DFT results

ωB97M-V/SMD//B3LYP-D4 gives acid hydrolysis of the Ga–As bond in the GaAs cluster model GaCl2(H2O)-AsH2 by aqueous H3O⁺ (with 3 extra water molecules treated explicitly, 1 mol L⁻¹ etchant, via hydrolysis) (remark: this method missed its lab check; includes the metal's uptake of water; the metal may hold too few waters) an electronic energy of the intermediate relative to the separated reactants (with the bond whole and no new group other than water on the metal) of -40.9 kJ/mol.